* tetragonal CaAu2Zn6 in P4/mmm: r²SCAN resistivity times mean free path along worst axis 14.9 ×10⁻¹⁶ Ω m²
* LaNi3Pt2 in P6/mmm: r²SCAN resistivity times mean free path along worst axis 16.7 ×10⁻¹⁶ Ω m², spin polarisation of current 15 %
* orthorhombic Mg4NiSn in Immm: r²SCAN resistivity times mean free path along worst axis 36.0 ×10⁻¹⁶ Ω m²
* orthorhombic Ca3Ir4Si4 in Immm: r²SCAN resistivity times mean free path along worst axis 48.8 ×10⁻¹⁶ Ω m²